Calculated properties

Q: What does RPBE//rev-vdW-DF2 give for the reaction Hf(N(CH3)2)2(NH3)(Cp)* → Hf(N(CH3)2)(NH3)(Cp)* + N(CH3)2* on Hf/N-terminated HfN(100) (remark: this method puts whole depositions too far uphill)?
A: The reaction energy (each species adsorbed separately) is -0.49 eV.

Q: What does r²SCAN+rVV10 on rescaled rev-vdW-DF2 geometries give for subsurface interstitial O under the Ru(10-11) surface (the most weakly bound atom of an adsorbed layer of 15.1 O atoms/nm² (10 per cell), with the others left on the surface, most stable site 2.15 to 4.3 Å deep) (remark: the same calculation in rev-vdW-DF2 missed its lab check on pure metals)?
A: The energy relative to O on the surface is 2.23 eV.

Task: estimate the RPBE//rev-vdW-DF2 result for the reaction Rh(hfac)(CO)2* → Rh(CO)2* + hfac* on Rh(211) precovered with 1.1 hfac per nm² (1.78 nm² cell, hfac: hexafluoroacetylacetonate) (remark: DFT didn't follow the whole path; it binds differently on the clean surface; the clean surface's value is doubtful).
Answer: energy of the transition state less that on the clean surface, both relative to the gas 1.88 eV

Q: What does HSE06 give for an O vacancy with added SH near the interface of amorphous Al2O3 on amorphous InGaZnO4 (0.6 Å into the amorphous Al2O3 from interface 1) (remark: one site in one model; the passivant doesn't stay bonded at the defect; the defect moves or rebonds away from this site; includes a wider rearrangement of the stack; its depth differs with its charge; this method missed its lab check)?
A: The transition level above valence band of amorphous InGaZnO4 (+5/+3) is 1.21 eV.

Task: estimate the LAK on r²SCAN geometries result for an In atom (bonded to 5 O; 3.99 Å from the defect) (the lower in coupling of 2 such) at an O vacancy holding two H (charge 0; as two H on metals; the missing O was bonded to 2 In and 2 Zn; nearest metals In at 2.1 Å, Zn at 2.3 Å, In at 2.4 Å, Zn at 2.6 Å and Zn at 3.7 Å) in amorphous In-Ga-Zn oxide (In:Ga:Zn = 5:1:3) (remark: such values missed their lab check, which had only other elements; a learned potential made the glass).
Answer: quadrupole coupling C_Q of ¹¹⁵In -158 MHz

Q: What does r2SCAN give for a Ga atom (bonded to 5 O at 1.86 to 2.05 Å) in Ga-Zn-O in the amorphous phase (Ga:Zn at. ratio 1:2) (sample 5, generated by quenching, no defect introduced) (remark: such values missed their lab check; a learned potential made the glass)?
A: The quadrupole coupling C_Q of ⁷¹Ga is 13.0 MHz and the field-gradient asymmetry η is 0.38.

Task: estimate the r²SCAN ΔSCF on r²SCAN+rVV10 geometries result for a surface Ir atom (bonded to 9 Ir, and to Si of the adsorbate; 0.1 Å above the adsorbate-free surface's top heavy atom; one of 2 alike) beside intact adsorbed SiCl2 on clean Ir(111) (areal coverage of 0.98 per square nanometer) (remark: its lab check passed, but had no case like this; at best metastable, as a reacted form is lower).
Answer: core-level Ir 4f7/2 binding energy (from the Fermi level, calibrated to one measured line) 60.44 eV, core-level Ir 4f7/2 binding-energy shift (relative to the substrate's own line) -0.37 eV, initial-state part of the Ir 4f7/2 shift (relative to the substrate's own line) -0.51 eV and final-state (screening) part of the Ir 4f7/2 shift (relative to the substrate's own line) 0.14 eV

Task: estimate the HSE06 ΔSCF on r²SCAN geometries result for an O atom (neighbours Ga at 1.85 Å (which has 4 O), Ga at 1.89 Å (4 O), Ga at 2.07 Å (5 O); 2.68 Å from the defect) at interstitial H (charge -1; as H on metal; nearest metals Ga at 1.6 Å, Ga at 2.3 Å, Ga at 3.0 Å, Ga at 3.1 Å and Ga at 3.2 Å) in amorphous Ga2O3 (remark: not checked against measurements; a learned potential made the glass; usually not the lowest form at this charge; without the cell's charged background, about 0.2 eV higher per unit of positive charge).
Answer: core-level O 1s binding-energy shift (relative to its element's mean in the defect-free film) -0.30 eV

Q: What does ωB97M-V/SMD//B3LYP-D4 give for the aqueous cleavage of the Ti-O bond of Ti(OH)F2-OTi(OH)3 (a cluster model of TiO2) by water (3 further explicit waters, in pure water, hydrolysis) (remark: this method missed its lab check; the change with temperature is unreliable; the metal has fewer neighbors than in many solids, so may react far more easily than its film; the metal may hold too few waters; ωB97M-V's barriers on metals are below measured ones; forms with a further bridge, which can be much lower, were left out)?
A: The Gibbs energy barrier at 80 °C (largest rise from the reactants or any minimum reached first) is 42.4 kJ/mol, the log10 of the Eyring rate per bond in s⁻¹ (80 °C, in pure water) is 6.6, the Gibbs energy barrier at 160 °C (largest rise from the reactants or any minimum reached first) is 44.7 kJ/mol and the log10 of the Eyring rate per bond in s⁻¹ (160 °C, in pure water) is 7.6.

Q: What does DD-r²SCAN give for a defect pair of a Ge-on-Si substitution and a P-on-Si substitution in β-N4Si3 (total magnetic moment 1 μB for q = 0 and 0 μB for q = -1, metastable configuration at q = 0) (remark: one charge is never the lowest (negative U); it has rearranged away from the named sites; such values missed their lab check)?
A: The relaxation energy (charge 0, from the geometry of charge -1) is 1.99 eV and the relaxation energy (charge -1, from the geometry of charge 0) is 3.25 eV.

Task: estimate the r²SCAN+rVV10 result for La/W co-substituted ZrO2 (monoclinic, P21/c) with cation fractions of 6.25% and 3.12%, respectively (no applied stress, one SQS realization with cell contents Zr29La2WO64) (remark: not checked against measurements).
Answer: calculated band gap (counting any defect levels) 3.0 eV

Task: estimate the HSE06 on r²SCAN geometries result for an O atom (bonded to 1 In and 2 Ga; 2.76 Å from the defect) at an O vacancy holding one H (charge +1; as H on metal; the missing O was bonded to 2 In and 2 Ga; nearest metals Ga at 1.8 Å, In at 2.2 Å, Ga at 2.3 Å, In at 2.4 Å and Ga at 3.4 Å) in In-Ga-O in the amorphous phase (In:Ga at. ratio 2:1) (remark: such values missed their lab check; a learned potential made the glass; the structure isn't a minimum in HSE06).
Answer: quadrupole coupling C_Q of ¹⁷O 6.46 MHz

Q: What does r²SCAN+rVV10//rev-vdW-DF2 give for the reaction SiI3OCH3* → SiI2OCH3* + I* on Si-terminated NbSi2(10-12) (remark: not checked against measurements)?
A: The reaction energy (each species adsorbed separately) is -1.75 eV.

Task: estimate the r²SCAN+rVV10 result for a Sn atom (in C6H18SbSi2Sn; bonded to Sb, and to O of the surface) of the adsorbed product of the step O-SnCl* + Sb(SiMe3)3 → O-Sn(Sb(SiMe3)2)* + SiMe3Cl (earlier: SnCl2 binds at O-H and loses Cl as HCl) on silanol-terminated SiO2 (α-cristobalite, (101) face) with 4.9 single ≡Si–OH sites per nm² (areal coverage of 0.61 per square nanometer) (remark: the product may have lower forms).
Answer: bond length Sn-Sb 2.84 Å, bond length Sn-O (to the surface) 2.04 Å and height above the adsorbate-free surface's top heavy atom 1.2 Å

Q: What does HSE06 give for C on P's site next to a vacancy of P in zinc-blende InP (space group F-43m) (charge +1, spin 1/2, about Cs symmetry, nucleus: In with 4 P at 2.55 to 2.58 Å, 4.1 Å from the atom with the most spin) (remark: this charge is never the stable one; the isotropic part lacks core polarization)?
A: The principal ¹¹⁵In hyperfine value (smallest in size) is 39.4 MHz, the principal ¹¹⁵In hyperfine value (middle in size) is 40.3 MHz and the principal ¹¹⁵In hyperfine value (largest in size) is 52.0 MHz.

Q: What does r2SCAN give for an O atom (bonded to 1 In, 1 Ga and 1 Zn; 3.91 Å from the defect) at interstitial H (charge -1; as a hydroxyl; nearest metals Zn at 2.5 Å, In at 2.6 Å, Zn at 2.9 Å, In at 2.9 Å and Zn at 3.4 Å) in a-InGaZnO (In:Ga:Zn = 1:1:4) (remark: such values missed their lab check; a learned potential made the glass; metals trap two of the electrons, and in HSE06 such forms are almost never as stable as charge +1; includes a lasting rearrangement of the glass)?
A: The quadrupole coupling C_Q of ¹⁷O is 5.11 MHz and the field-gradient asymmetry η is 0.70.

Q: What does r2SCAN give for the 24 In atoms in amorphous In-Zn oxide (In:Zn = 1:2) (defect-free, quenched sample 5) (remark: such values missed their lab check, which had only other elements; a learned potential made the glass)?
A: The mean size of the quadrupole coupling C_Q of ¹¹⁵In (over all) is 188 MHz, the mean size of the quadrupole coupling C_Q of ¹¹⁵In (over the 3 bonded to 4 O) is 207 MHz, the mean size of the quadrupole coupling C_Q of ¹¹⁵In (over the 7 bonded to 5 O) is 228 MHz and the mean size of the quadrupole coupling C_Q of ¹¹⁵In (over the 14 bonded to 6 O) is 163 MHz.

Q: What does r²SCAN+rVV10 give for a free-standing (100) slab of antipolar orthorhombic (Pbca) HfO2 with 6 cation layers (Miller indices referred to a 10.0 × 5.2 × 5.0 Å cell, 4 H2O adsorbed per 26 Å² surface cell on each side) (remark: this method missed its lab check; the bare film is only metastable)?
A: The energy change from the bare film (per H2O taken up, negative if favorable) is -1.383 eV.

Q: What does HSE06 on r²SCAN geometries give for an O atom (bonded to 2 Ga and 1 Zn; 3.76 Å from the defect) at interstitial H (charge +1; as a hydroxyl; nearest metals Zn at 2.4 Å, Ga at 2.4 Å, In at 2.6 Å, In at 2.6 Å and In at 2.7 Å) in a-InGaZnO (In:Ga:Zn = 1:2:1) (remark: such values missed their lab check; a learned potential made the glass)?
A: The quadrupole coupling C_Q of ¹⁷O is 6.57 MHz.

Task: estimate the transition-state theory on rev-vdW-DF2//r²SCAN+rVV10 result for the reaction O-H* + (O)2SiCl2* → (O)3SiCl* + HCl (later ligand exchange; following O-H* + SiCl4 → O-SiCl3* + HCl and then O-H* + O-SiCl3* → (O)2SiCl2* + HCl; the grafted Si is bonded to two O of the surface) on hydroxylated α-Al2O3(0001), with 15.3 bridging OH per nm² (1.37 nm² cell) (remark: r2SCAN+rVV10 missed its lab check on barriers; the products lie above the transition state).
Answer: log10 of the rate constant of crossing the barrier in s⁻¹ (100 °C) 7.8, log10 of the rate constant of crossing the barrier in s⁻¹ (200 °C) 8.8, log10 of the rate constant of crossing the barrier in s⁻¹ (300 °C) 9.5 and log10 of the rate constant of crossing the barrier in s⁻¹ (400 °C) 9.9

Q: What does HSE06 ΔSCF on r²SCAN+rVV10 geometries give for a surface N atom (bonded to H and Al, and to Sn of the adsorbate; accepting an H bond from N; level with the adsorbate-free surface's top heavy atom) beside the adsorbed product of the step N-H* + Sn(NMe2)4 → N-Sn(NMe2)3* + HNMe2 on AlN(10-10), with one NH2 on each top Al and one H on each top N (coverage 1.08 per nm²) (remark: its lab check passed, but had no case like this; the product may have lower forms)?
A: The core-level N 1s binding energy (from the vacuum level of the adsorbate-free surface, calibrated to one measured line) is 400.45 eV and the core-level N 1s binding-energy shift (relative to the substrate's own line) is -0.48 eV.

Q: What does optB88-vdW//rev-vdW-DF2 give for SiF3(a) → SiF2(a) + F(a) on CoSi2(110)-Co/Si (remark: not checked against measurements)?
A: The reaction energy (each species adsorbed separately) is 0.41 eV.

Task: estimate the r²SCAN+rVV10//rev-vdW-DF2 result for the reaction MoO2F2* → MoO2F* + F* on Mo(110) precovered with 10.7 O per nm² (1.12 nm² cell) (remark: the same calculation in rev-vdW-DF2 missed its lab check on clean surfaces' barriers; the layer has a lower arrangement that the search missed; the layer rearranges into a higher form than its reference, and a lower one may exist).
Answer: energy of the transition state relative to the gas-phase reactant -2.82 eV and energy of the transition state less that on the clean surface, both relative to the gas 1.29 eV

Q: What does HISS give for an N dangling bond (backed by two Si) with added F near the interface of Si3N4 on the polar faces of GaN (1.8 Å into the amorphous Si3N4 from interface 2, the N face, (000-1), of GaN against Si3N4) (remark: one site in one model; the site was built around H, so may be tight; a lower structure may be missing; a nearby site is lower; a lower state of another sort isn't counted; not checked against measurements)?
A: The binding energy (positive if bound) relative to a free F atom (charge 0 before and after) is 2.15 eV.